formula	space group	system	method	remark	result
monoclinic HfO2	P21/c	Nb on Hf's site next to Si on Hf's site, charge 0, spin 1/2, about C1 symmetry, nucleus: Nb with 7 O at 2.01 to 2.27 Å, part of the defect and with the most spin	r2SCAN on HSE06 geometries	transition-metal guests' couplings missed their lab check; the orbital term is left out, and may be large; in a test radical the isotropic part was over 25% off the all-electron value	anisotropic hyperfine constant b of ⁹³Nb (A∥ = a + 2b) -91.6 MHz
barium and niobium co-doped tetragonal-phase Hf0.5Zr0.5O2 (P42/nmc), at 6.25% and 12.5% of cation sites, respectively	-	stress-free, Hf13Zr13Nb4Ba2O64 SQS supercell, one configuration	LDA	not checked against measurements; the tetragonal cell is distorted, and is tetragonal only on average	shortest pseudocubic lattice parameter 5.079 angstrom; intermediate pseudocubic lattice parameter 5.079 angstrom; maximum pseudocubic lattice parameter 5.232 angstrom
Zr_Pt defect in a free-standing 1T-PtSe2 monolayer	-	-	dielectric-dependent range-separated hybrid r2SCAN	such values missed their lab check	(1+/0) CTL above the VBM 0.20 eV; (1+/0) CTL below the CBM 2.27 eV; ε(+1/0) − E_vac -6.24 eV
bulk diffusion of Ta in fcc Ir	-	-	RPBE	the same calculation in r2SCAN missed its lab check	relative stability of substitutional Ta (energy above the lowest-energy Ta state there) 0.00 eV; energy of the Ta–vacancy complex on Ir sites above the most stable Ta configuration there 1.46 eV
gaseous BHCl	-	name: chlorohydridoboron	G0W0@ωB97X-D3(BJ)//ωB97X-D3(BJ)	not checked against measurements	ionisation energy of occupied level 7, counted from the highest, degenerate levels grouped 17.8 eV; ionisation energy of occupied level 8, counted from the highest, degenerate levels grouped 26.5 eV
Ti at the Σ17 symmetric tilt GB in fcc Cu with boundary plane (410) and tilt axis [001]	-	occupying Cu lattice sites, 1.26 solutes per nm²	LDA	the functionals differ on the solute's moment	titanium solute magnetic moment 0.00 Bohr magnetons
hydrolysis of the Si–O bond in SiF3-OGa(OH)2(H2O) (gallium silicate cluster model) by water in aqueous solution	-	associative pathway in pure water, 3 extra explicit H2O	PBE0-D3(BJ)/SMD//B3LYP-D4	this method missed its lab check; includes the metal's uptake of water; the metal may hold too few waters; forms with a further bridge, which can be much lower, were left out	Gibbs free energy of association of the separated reactants into the reactant complex at 25 °C -24.1 kJ mol⁻¹; G_rel of the Si–O bond-forming, H-transfer transition state TS1 (25 °C, zero at separated reactants) 15.2 kJ mol⁻¹; Gibbs free energy of the first intermediate (adduct) relative to the separated reactants at 25 °C -3.2 kJ mol⁻¹; G(TS2) − G(separated reactants) for H transfer at 25 °C 7.4 kJ mol⁻¹; free energy of intermediate 2 (an adduct) with respect to the isolated reactants at 25 °C -8.2 kJ mol⁻¹; Gibbs free energy of TS3 (Si-O bond cleavage) relative to the separated reactants at 25 °C 18.0 kJ mol⁻¹
B2Ta	P6/mmm	Ga substituting for Ta (Ga_Ta)	RPBE on r2SCAN geometries	not checked against measurements	Ga impurity formation energy, referenced to bulk Ga and bulk Ta 3.87 eV